DFT results

| Formula | Space group | System | Theory | Remark | Result |
|---|---|---|---|---|---|
| (111)-oriented L12 GaFe$_3$ surface | - | film thickness 4.2 Å | PBEsol | - | surface energy γ 2.1 J/m2 |
| FeCoB2 | Pmc21 | (010) surface, 7.9 Å film | PBEsol | - | magnetic moment 0.5 μB/atom |
| Al2BAs3 | P3m1 | (11-20) surface, 9.5 Å film | HSE06@PBE | - | electron affinity 4.2 eV |
| ordered Al$_{0.5}$In$_{1.5}$SbBi | Fmm2 | nanosheet, 2 layers thick | vdW-DF2 | doubtful | work function 4.3 eV |
| NbTiSi$_2$ | Immm | - | PBEsol | - | average volume per atom 15 Å³/atom |
| SrS | - | (110) film, about 8 Å thick | PBEsol | - | E$_{vac}$ − E$_{VBM}$ 4.2 eV |
| ordered SnS$_{1.5}$Se$_{0.5}$ | P3m1 | neutral antisite Se on the S sublattice (site 3 of 6), pure-element reservoirs, 36-atom supercell | PBE+D3(BJ) | - | defect formation energy 0.2 eV |
| (11-20)-oriented Al$_3$B$_2$P$_2$As$_3$ surface | R3m | film thickness 7.5 Å | PBE | - | mean nearest-neighbour distance 2.164 Å; slab thickness between the outermost nuclei 6.551 Å; shortest interatomic contact 1.915 Å |